DFT results

r2SCAN+rVV10 predicts that PbPdO2 in Imma has a heat of formation of -0.97 eV atom⁻¹.